Simulation summary

crystal & symmetry & system & functional & remark & surface energy [J/m²] \\
\hline
Zr4NiGa & I422 & (100) surface, 6.7 Å film & optB88-vdW & doubtful: it includes the strain energy of another functional's geometry & 2.02 \\
(11-20)-oriented Ca₂Ni₃CuSi₂ surface & P3m1, no. 156 & thickness t = 4.0 Å & HSE12s & doubtful: it includes the strain energy of another functional's geometry & 1.28 \\